First-principles data

Crystal & Symmetry & Theory & E_form [eV per atom] \\
\hline
SnCd4S3Se2 & C2/m & PBEsol & -0.5 \\